Calculated properties

Calculations on the orthorhombic Ti5Ge(010) surface (Cmmm, #65) (film 12.7 angstroms in thickness) with r²SCAN+SOC yield a work function of 4.60 eV.

With LDA, we obtain for the trigonal Ga2Ni3Mn(10-10) surface (P-3m1, #164) (film 7.0 angstroms in thickness) a work function of 4.85 eV.

With HSE, we obtain for the (110) surface of Y5GaAl4 (P4/mmm) (10.1 Å film) a work function of 3.31 eV.

Calculations on the cubic Cr2WTa(110) surface (Fm-3m, #225) (film 4.3 angstroms in thickness) with GGA-PBEsol yield a work function of 4.57 eV.

With r²SCAN+D3(BJ), we obtain for the tetragonal RhTa2Zr2(101) surface (I4/mmm, #139) (film 9.7 angstroms in thickness) a work function of 3.10 eV.

Calculations on the (0001) surface of ScAl2Si2 (P-3m1) (18.5 Å film) with LDA yield a work function of 4.30 eV.

Calculations on the tetragonal Al4Ni3Pt(100) surface (I4/mmm, #139) (film 6.2 angstroms in thickness) with GGA-PBEsol yield a work function of 4.83 eV.

With GGA-PBEsol, we obtain for a (110) slab of AlCo2Si (~8 Å thick, indexed on the ordered crystal's axes) a work function of 5.01 eV.

With GGA-PBEsol, we obtain for the (110) surface of MgY2Sc (P4mm) (9.9 Å film) a work function of 3.16 eV.

Calculations on the orthorhombic Ga3FeMg2(110) surface (Cmcm, #63) (film 9.0 angstroms in thickness) with r²SCAN yield a work function of 3.86 eV.

Calculations on a (100) slab of NiCoBaP2 (slab thickness of about 8 Å) with rev-vdW-DF2 yield a work function of 3.85 eV.

With r²SCAN+D3(BJ), we obtain for a two-dimensional structure of hexagonal Ni3GeTe2 (P63/mmc, #194) (2-layer) a work function of 4.36 eV.

Calculations on a (100) film of Ca6GaAl (about 13 Å thick ({110} on the underlying tetragonal axes), with In for the outermost Al) with GGA-PBEsol yield a work function of 3.02 eV.

With r²SCAN, we obtain for a (001) slab of ZnMg2O3 (t_film ≈ 13 Å, surface ∥ parent {100}_cubic, outermost Zn → Cu) a work function of 5.38 eV.

Calculations on a two-dimensional structure of MoTaS2Se2 with HSE (remark: doubtful) yield a work function of 6.07 eV.

With r²SCAN, we obtain for the (010) surface of MoPt5 (Cmmm) (17.7 Å film) a work function of 5.19 eV.